Calculated properties

Formula & Space group & System & Method & Remark & Result & measured \\
\hline
tetragonal AuPt$_{6}$Fe & No. 139 & fixed FePt$_{6}$Cu cell & GGA-PBEsol & - & mean distance to the nearest neighbour 2.717 Å; mean distance from the Au site to its 12 nearest neighbours 2.718 Å & - \\
triclinic C$_{22}$H$_{24}$S$_{2}$ & No. 2 & - & DD-r2SCANH & - & theoretical smallest direct gap 4.826 eV & - \\
orthorhombic Al$_{4}$GaAsSb$_{4}$ & No. 44 & - & PET-OMAD-S+D3(BJ) (machine-learned potential) & - & lowest optical phonon at the zone centre (negative if imaginary) 48.58 cm⁻¹ & - \\
rhombohedral GaYB$_{2}$O$_{6}$ & No. 148 & - & MACE-MPA-0+D3(BJ) (machine-learned potential) & - & lowest optical phonon at the zone centre (negative if imaginary) 130.9 cm⁻¹ & - \\
μ-Nb6Co7 & R-3m & - & DFT-LDA & - & magnetic moment 0.00 μB/atom & - \\
monoclinic In$_{3}$NAsSb & No. 8 & Cm-type order, 33% pairs of dissimilar atoms & r²SCAN & - & volume 25.8 Å³/atom & - \\
rhombohedral OsNaBr$_{6}$ & No. 166 & at a pressure of 1 GPa & DFT-LDA & - & density of states within about 0.2 eV of the Fermi level 0.969 states/eV per atom; spin polarisation near the Fermi level 10.01 %; largest spin moment on one atom 0.990 μB & - \\
BaAgTeF & P4/nmm & - & GGA-PBEsol & - & shear modulus (Hill average) 18.02 GPa; Young's modulus (Hill average) 48.14 GPa; elastic constant C11 93.52 GPa; elastic constant C12 29.19 GPa; elastic constant C13 39.89 GPa & - \\
monoclinic GeSe$_{3}$ & No. 11 & (001)-plane biaxial strain: +0.8% & HLE17 & - & theoretical band gap 0.27 eV & GeSe3 (amorphous): optical gap 2.12 eV (film, evaporated, annealed at 250 C, Tauc plot) \\
orthorhombic lithium tantalate & No. 63 & - & GGA-PBEsol & - & theoretical band gap 3.65 eV & LiTaO3 (R3c): band gap 4.7 eV \\
red lead (Pb$_{3}$O$_{4}$) & - & -2.4% [110] uniaxial strain & GGA-PBEsol & - & hole mass (harmonic mean over directions) 1.002 m_e; energy relative to the unstrained cell 2.430 meV/atom; uniaxial stress, positive in tension -1.549 GPa & - \\
trigonal Sn$_{2}$In$_{3}$Ni$_{4}$Sb & No. 156 & (0001)-plane biaxial strain: -3.6% & r2SCAN-L & - & density of states within about 0.2 eV of the Fermi level 0.360 states/eV per atom & - \\
tetragonal osmium tetroxide & No. 121 & at a pressure of 1 GPa & rev-vdW-DF2 & - & theoretical smallest direct gap 3.152 eV & - \\
rhombohedral B$_{2}$PAs & No. 160 & (10$\bar{1}$0)-plane biaxial strain: -2.4% & HSE & - & theoretical smallest direct gap 3.543 eV; hole mass (harmonic mean over directions) 0.248 m_e & - \\
tetragonal Pb$_{4}$CaTe$_{5}$ & No. 87 & - & r²SCAN & - & hole mass (harmonic mean over directions) 0.217 m_e; median energy of the optical transitions 2.611 eV & - \\
trigonal Al$_{6}$Cu$_{3}$Co & No. 156 & - & HSE & - & density of states within about 0.2 eV of the Fermi level 0.143 states/eV per atom & - \\
Ir2B3 & P63/mmc & - & DFT-LDA & - & density of states within about 0.2 eV of the Fermi level 0.231 states/eV per atom & - \\
In3Al5As3Sb5 & R3m & - & r²SCAN & - & bulk modulus 55 GPa & - \\
rhombohedral Al$_{7}$Mo$_{6}$ & No. 166 & +2% [0001] uniaxial strain & EAM (force field) & doubtful: it relaxed to a cell whose proportions differ from the given one's by over 8% & volume 16.4 Å³/atom & - \\
trigonal TlGeSbBr$_{6}$ & No. 149 & - & HSE12s & - & theoretical smallest direct gap 2.731 eV; hole mass (harmonic mean over directions) 0.567 m_e & - \\
cubic Co$_{2}$TaMg & No. 225 & - & DFT-LDA & doubtful & formation energy -0.17 eV/atom & - \\
monoclinic Ni$_{2}$Ru$_{2}$CoRh & No. 8 & at a pressure of 4 GPa & HSE & doubtful & volume 12.5 Å³/atom & - \\
Li2RhGa & F-43m & -2.4% biaxial strain in the (001) plane & N12 & - & lowest optical phonon at the zone centre (negative if imaginary) 200.1 cm⁻¹ & - \\
trigonal ULi$_{4}$Cs$_{2}$O$_{6}$ & No. 164 & - & HSE & - & lattice constant a 6.174 Å; lattice constant c 5.802 Å; density 5.441 g/cm³; mean distance to the nearest neighbour 2.231 Å & - \\
Sr2ScAuO6 & Fm-3m & at 9 GPa & SCAN & - & volume 12.3 Å³/atom & - \\
monoclinic NbBiSr$_{2}$O$_{6}$ & No. 12 & - & HSE & - & formation energy -2.54 eV/atom & - \\
orthorhombic Si$_{4}$CSn$_{3}$ & No. 25 & (001)-plane biaxial strain: +1% & r²SCAN & - & density of states within about 0.2 eV of the Fermi level 0.122 states/eV per atom; energy relative to the unstrained cell 1.638 meV/atom; mean in-plane stress, positive in tension 1.201 GPa & - \\
orthorhombic GaCu$_{2}$YCa & No. 44 & fixed CaYIr$_{2}$Ga cell & GGA-PBEsol & - & bulk modulus 62 GPa & - \\
Hg3Cd3SSe5 & P3m1 & - & AM05 & doubtful: it includes the strain energy of another functional's geometry & formation energy -0.38 eV/atom & - \\
rhombohedral NbCr$_{3}$Cu$_{2}$S$_{8}$ & No. 166 & - & HSE & - & formation energy -0.93 eV/atom & - \\
tetragonal ZnPtRhTi & No. 119 & - & GGA-PBEsol & - & density of states within about 0.4 eV of the Fermi level 0.589 states/eV per atom; highest zone-centre vibration of the computed cell 281.1 cm⁻¹ & - \\
rhombohedral Al$_{2}$LuCNO & No. 166 & - & r²SCAN & - & density 6.339 g/cm³; mean distance to the nearest neighbour 1.986 Å; lattice constant a 3.307 Å; lattice constant c 44.98 Å; mean distance from the Lu site to its 6 nearest neighbours 2.335 Å & - \\